Within RPBE, cobalt at the coherent Ir(111)//Ru(0001) interphase boundary (areal solute density 1/0.77 nm⁻², commensurate 1:1 surface cells, θ = 0°, ε(Ru) = 0.5%, 0.5%) (remark: the same calculation in r2SCAN missed its lab check; an idealized interface, with no sites tried inside the Ru; the conductor would break within itself first) is found to have a Rice-Wang change in work of separation per solute atom, solute on the Ir fracture surface (negative if embrittling) of -0.22 eV.
a lone palladium adatom on monolayer MoSe2 was studied in DFT (PBEsol) (remark: the same calculation in r2SCAN+rVV10 missed its lab check on metal adatoms), where its energy change on adsorbing an isolated atom on the surface (negative if bound) equals -2.589 eV.
An ordered monolayer of the aminosilane C22H49NSi (O-H* + R-SiMe2(NMe2) → O-SiMe2R* + HNMe2, R = octadecyl) on hydroxylated rutile SnO2(110), with 4.7 terminal OH and 4.7 bridging OH per nm² was studied in rev-vdW-DF2 (remark: not checked against measurements; sensitive to the slab's thickness; a small difference, which magnifies errors), where its ΔE_rxn per additional molecule for a coverage change from 2.33 to 3.11 nm⁻² (exothermic if negative) equals -0.6 eV.
Within DD-PBE0 on HSE06 geometries, a cobalt-for-gallium substitution (Co_Ga) in cubic gallium arsenide (charge -1, spin 3/2, about Td symmetry, nucleus: Ga with 4 As at 2.45 to 2.46 Å, 6.94 Å from the atom with the most spin, mean of 12 alike) (remark: the isotropic part lacks core polarization) is found to have an isotropic hf interaction constant a of ⁶⁹Ga of -0.69 MHz and an anisotropic part (A∥ − a_iso)/2 of the ⁶⁹Ga hyperfine interaction of 0.05 MHz.
The band of the N-H stretch of NH bonded to Hf and N (one mode per cell) at the reacting site after the step N-HfCl3* + N2H4 → N-HfCl2(NHNH2)* + HCl (earlier: HfCl4 binds at N-H and loses Cl as HCl) on β-phase Si3N4 (0001) surface with areal densities of 6.0 NH2/nm² and 6.0 NH/nm² (1.5 nm² per periodic cell) was studied in r2SCAN+rVV10 (remark: the product may have lower forms), where its d_avg of the bonds involved in the stretching mode equals 1.016 angstrom and its interatomic force constant along the bond axis, from the Cartesian Hessian equals 41.0 eV/Å².
the splitting of surface-bound N2O into surface-bound N2 and O on the molybdenum (110) surface already carrying 2.3 cyclopentadienyl ligands per square nanometer (slab cell with a surface area of 1.75 nm²) was studied in harmonic transition-state theory on rev-vdW-DF2 (remark: this method missed its lab check on clean surfaces' barriers; an adsorbed state may be short-lived; it may split as it lands), where its 200 °C forward rate constant, log10(k/s⁻¹) equals 13.0, its 300 °C forward rate constant, log10(k/s⁻¹) equals 13.0 and its 400 °C forward rate constant, log10(k/s⁻¹) equals 13.1.
A fluorine-for-oxygen substitution adjacent to a fluorine-for-oxygen substitution (F_O–F_O) in hexagonal germanium dioxide (charge 0, atom: F with 1 Ge at 1.77 Å, part of the defect) was studied in r2SCAN ΔSCF (remark: such values missed their lab check, which had only other elements), where its F 1s binding energy minus that of fluorine substituting for oxygen in charge state +1 equals -2.13 eV, its initial-state F 1s binding-energy shift with respect to the F_O defect with charge +1 equals -2.15 eV and its core-hole screening contribution to the F 1s binding-energy shift with respect to substitutional F_O with charge +1 equals 0.02 eV.
Within PBEsol on rescaled r2SCAN geometries, a freestanding 0.66 nm thick membrane with (112) surface orientation, made of tetragonal NbP (niobium phosphide) (I41md, tetragonal) (6-atomic-layer slab, asymmetric termination, ordered F adsorption on the Nb-terminated top side at a coverage of 3.4 × 10¹⁴ atoms/cm²) (remark: functionals differ widely on its moments) is found to have a N(E_F) per atom of the conductor of 0.757 states/(eV atom).
Within RPBE//rev-vdW-DF2, the TaSi2(10-12) surface reaction SiH3CH3* → SiH2CH3* + H* (Si-terminated slab, 11.8 at./nm² of preadsorbed Si) (slab cell with a surface area of 1.53 nm²) (remark: not checked against measurements) is found to have a reaction energy E_rxn, non-interacting separate adsorbates of -1.24 eV.
Within rev-vdW-DF2//r2SCAN+rVV10, the reaction C2H5* → H* + C2H4(g) (β-hydride elimination; the group's β H atom goes to a surface As atom that is three or more bonds from its site) at two bonded surface atoms (In-C2H5 and bare As) on otherwise clean InAs(110) (1.57 nm² cell) (remark: not checked against measurements) is found to have an energy cost of desorbing the gaseous product from the surface of 0.40 eV.
Within PBE0-D3(BJ) on r2SCAN+rVV10 geometries, the reaction W-O + H2S → W-SH + H-O of one molecule with one W-O bond in vitreous WO3 (averaged over 3 representative bonds) (remark: the same calculation in r2SCAN+rVV10 missed its lab check on reaction energies; a learned potential made the glass; its cells are open ones, with large voids; the search is unsure in glasses with a metal; at some sites the attacked bond doesn't fully break) is found to have a net reaction energy E_rxn (reference: molecule in vacuum and empty glass matrix, negative values favorable) of -0.02 eV.
Within ωB97X-D3(BJ), the gas-phase conversion of Rh(CH2CHCH2)3 to Rh(CH2CHCH2)2Br via protonolysis by HBr with release of CH3CHCH2 is found to have a change in entropy from reactants to products at 298 K and 1 bar of 55.5 J/(mol K) and a ZPE correction to ΔH_rxn of 7.8 kJ/mol.
The reaction OH* + MeOH → OMe* + H2O (surface group's replacement) on hydroxylated (010) surface of β-Ga2O3 with terminal and bridging OH densities of 5.8 and 5.8 nm⁻², respectively (in-plane supercell area 1.37 nm²) was studied in RPBE//r2SCAN+rVV10 (remark: not checked against measurements; the barrier may be largely the molecule's release from another site), where its E_a from the adsorbed state equals 0.62 eV, its energy of the transition state above the separated reactants equals 0.56 eV, its activation energy of the reverse reaction starting from the adsorbed products equals 0.62 eV and its maximum uphill energy along the full pathway through desorption, from any state to any later one equals 0.62 eV.
The band of the bend of CH bonded to two C and Ru (mixed with the C-C stretch of CH bonded to two C and Ru; the highest in wavenumber of 6 such; 2 modes per cell) at the reacting site after the step RuCp2 → C10H9Ru* + H* (RuCp2 dissociates at a C-H bond of a ring) on clean Ru(0001) surface (1.0 nm² per periodic cell) was studied in r2SCAN+rVV10 (remark: such values missed their lab check in r2SCAN+rVV10; the product may have lower forms), where its harmonic band position averaged over modes with intensities as weights equals 1434 cm⁻¹ and its harmonic wavenumber with deuterium substituted for hydrogen equals 1317 cm⁻¹.
Within rev-vdW-DF2, the band of the antisymmetric Hf-O stretch of OH bonded to Hf (mixed with the bend of OH bonded to Hf; the higher in wavenumber of 2 such; one mode per cell) at the reacting site before the step O-H* + O-Hf(OH)3* → (O)2Hf(OH)2* + H2O (earlier: HfCl4 binds at O-H and loses Cl as HCl, then H2O replaces the grafted group's Cl with OH, releasing HCl (three times)) on hydroxylated α-Al2O3(0001) (15.3 bridging OH/nm²) (1.4 nm² per periodic cell) (remark: not checked against measurements) is found to have a per-cell infrared absorption intensity for light polarized normal to the surface of 14 km/mol.
Within RPBE on r2SCAN geometries, a chromium-for-aluminum substitution (Cr_Al) in cubic PtAl2 (platinum dialuminide) (Fm-3m, cubic) (chemical-potential range limited by precipitation of the pure elements or by vacancies forming spontaneously, without other compounds as competing phases) (remark: not checked against measurements) is found to have a Cr impurity formation energy in the Pt-rich limit, referenced to bulk Cr of 0.32 eV and a Cr impurity formation energy in the Al-rich limit, referenced to bulk Cr of 1.63 eV.